With ωB97X-D3(BJ), we obtain for gaseous CFCl⁻ (doublet, anion of: chlorofluoromethylene) a C-F internuclear distance of 1.397 Å, a C-Cl internuclear distance of 1.971 Å and a Cl–C–F angle of 102 degrees.